* hexane adsorbed on α-cristobalite SiO2(101) with 4.9 single silanols per nm², not dissociated, surface concentration 0.61E14 cm-2: HSE06-D3//r2SCAN+rVV10 (remark: the same calculation in r2SCAN+rVV10 missed its lab check) adsorption energy (negative if bound) -0.53 eV
* dissociation of adsorbed Si2H6 into adsorbed SiH3SiH2 and H on Si-precovered Mo(110) (10.7 Si atoms per nm²), cell cross-section 1.12 nm^2: rev-vdW-DF2 d(Si–H) at the transition state for the bond being cleaved 1.62 Å, abs(ν_imag) at the TS, rigid slab 135 cm^-1, Bader charge on the adsorbate in the transition state (net) -0.10 e, ZPE difference between transition state and initial state -0.06 eV